Calculated properties

Task: estimate the r2SCAN result for Ge2WSe7 in P2.
Answer: density 5.22 g/cm³, energy above competing phases 29 meV/atom and cohesive energy 3.69 eV/atom